First-principles data

Calculations on Au on the Al site (Au_Al) (next to 6 Al and 8 Ru) in Al3Ru2 [No. 139] (1 in 15) with DFT (PBEsol) yield an energy of substitution of 2.23 eV. With DFT (r2SCAN), we obtain for Ti on the In site (Ti_In) (site 7 of 7) in As3In7NP3 [No. 44] (1 in 14) an a-axis lattice constant of 4.146 Å, a b of 4.147 Å, a c lattice constant of 40.54 Å, an average of the 4 shortest interatomic distances from the doping site of 2.436 Å and a lattice volume change on a per-atom basis of -0.793 %. With DFT (PBEsol), we obtain for Al on the Ge site (Al_Ge) in GeNiSr2 [No. 160] (1 in 7) an energy of substitution of 1.04 eV. Calculations on In4N5Sc [No. 87] with DFT (PBEsol) (remark: doubtful) yield a static k value of 44.0. With EAM (force field), we obtain for Pd4Cu5 [I4/mmm] a lowest zone-center optical phonon frequency (negative if imaginary) of 105.4 cm-1. Calculations on In2Mg6N(111) surface [No. 225] (10.2 Å film) with DFT (LDA) yield a density of states within about 0.2 eV of the Fermi energy of 0.447 states/eV per atom. With LDA+SOC, we obtain for the (100) surface of Fe3Al4 [I4/mmm] (4.5 Å film) a density of states within about 0.2 eV of the Fermi energy of 1.052 states/eV per atom, a largest local magnetic moment (spin contribution) of 2.393 μB and a max. abs. orbital moment on a single atom of 0.087 μB. Calculations on PdTeI [P42/mmc] with optB86b-vdW yield a density of states within about 0.4 eV of the Fermi energy of 0.518 states/eV per atom. With hybrid DFT (HSE06), we obtain for V4W5 [No. 139] a calculated band gap of 0.00 eV. Calculations on a neutral P-on-As antisite (P_As) (site 2 of 3) in As3Ga8P5 [No. 1] (32-atom cell, from the pure elements) with DFT (PBEsol) yield a formation enthalpy of -0.20 eV. Calculations on a neutral Ir-on-Mg antisite (Ir_Mg) (next to 2 Ir and 7 Mg) in IrMg6 [No. 63] (42-atom cell) with DFT (LDA) yield a density of states within about 0.4 eV of the Fermi energy of 0.449 states/eV per atom. With DFT (LDA), we obtain for IrKSe2(11-20) surface [No. 166] (11.6 Å film) a calculated direct gap Eg,dir of 0.237 eV.